With GGA-PBEsol, we obtain for Al$_{5}$AgTa$_{2}$ [P4/mmm] (remark: without LO-TO splitting) a highest phonon wavenumber at q = 0 (without LO–TO splitting) of 321 cm⁻¹. With r²SCAN, we obtain for B$_{2}$Al$_{2}$P$_{3}$As [P3m1] (remark: without LO-TO splitting) a highest phonon wavenumber at q = 0 (without LO–TO splitting) of 702 cm⁻¹. Calculations on HgSbP [Cm] (+1.6% uniaxial strain along [010]) with rVV10 (remark: without LO-TO splitting) yield a highest phonon wavenumber at q = 0 (without LO–TO splitting) of 321 cm⁻¹. Calculations on WMnB$_{4}$ [Immm] with PET-OMat-S (machine-learned potential) (remark: without LO-TO splitting) yield a highest phonon wavenumber at q = 0 (without LO–TO splitting) of 859 cm⁻¹. With GGA-PBEsol, we obtain for Ba2RuRhGe2 [P-4m2] (remark: without LO-TO splitting) a highest phonon wavenumber at q = 0 (without LO–TO splitting) of 256 cm⁻¹. With r²SCAN, we obtain for Y2Ir2Ga [Immm] (remark: without LO-TO splitting) a highest phonon wavenumber at q = 0 (without LO–TO splitting) of 229 cm⁻¹. With GGA-PBEsol, we obtain for HfZr3V4Ge4 [I4mm] (remark: without LO-TO splitting) a highest phonon wavenumber at q = 0 (without LO–TO splitting) of 316 cm⁻¹. Calculations on Al$_{2}$Ni$_{3}$Ca [P6/mmm] with HSE (remark: without LO-TO splitting) yield a highest phonon wavenumber at q = 0 (without LO–TO splitting) of 379 cm⁻¹.